DFT results

When Rb2CeYS4 (space group P2/m) is calculated with r2SCAN+rVV10, the mean Bader atomic volume of rubidium is 27.7 Å³, the mean Bader atomic volume of cerium is 20.4 Å³, the mean Bader atomic volume of yttrium is 14.9 Å³ and the mean Bader atomic volume of sulfur is 33.9 Å³.
We ran r2SCAN meta-GGA on Ca2Zn16Al (space group R3m) and found that its mean Bader atomic volume of calcium is 13.9 Å³, its mean Bader atomic volume of zinc is 16.2 Å³ and its mean Bader atomic volume of aluminum is 14.5 Å³.
When TlHgI (space group P4/nmm) is calculated with r2SCAN+rVV10, the mean Bader atomic volume of thallium is 28.7 Å³, the mean Bader atomic volume of mercury is 31.6 Å³ and the mean Bader atomic volume of iodine is 43.7 Å³.
We ran r2SCAN meta-GGA on NaAmBO3 (space group C2/m) and found that its mean Bader atomic volume of sodium is 7.5 Å³, its mean Bader atomic volume of americium is 20.6 Å³, its mean Bader atomic volume of boron is 1.7 Å³ and its mean Bader atomic volume of oxygen is 14.6 Å³.
We ran r2SCAN+rVV10 on EuSn2I6 (space group R-3m) and found that its mean Bader atomic volume of europium is 21.7 Å³, its mean Bader atomic volume of tin is 25.4 Å³ and its mean Bader atomic volume of iodine is 49.9 Å³.
When B2 LiTl is calculated with r2SCAN meta-GGA, the mean Bader atomic volume of lithium is 3.9 Å³ and the mean Bader atomic volume of thallium is 37.0 Å³.
We ran r2SCAN meta-GGA on Ca2Pt2Ga (space group Immm) and found that its mean Bader atomic volume of calcium is 13.8 Å³, its mean Bader atomic volume of platinum is 29.1 Å³ and its mean Bader atomic volume of gallium is 19.7 Å³.
When Cs3Nb2Br9 (space group P63/mmc) is calculated with r2SCAN+rVV10, the mean Bader atomic volume of cesium is 36.8 Å³, the mean Bader atomic volume of niobium is 14.1 Å³ and the mean Bader atomic volume of bromine is 35.9 Å³.